Simulation summary

Crystal  Symmetry  Case  Method  Result
Hf$_2$PtGe  P2$_1$/m, #11  +0.5% biaxial strain parallel to (001)  PET-OMat-S (machine-learned potential)  volume 19 Å^3/atom
Sr$_2$MgH$_6$  P$\bar{3}$m1, #164  +2% [11$\bar{2}$0] uniaxial strain  DFT-HSE06  calculated lowest direct bandgap 4.016 eV; E(ε) − E(0) 1.215 meV/atom; σ$_{uniaxial}$ (tensile > 0) 1.701 GPa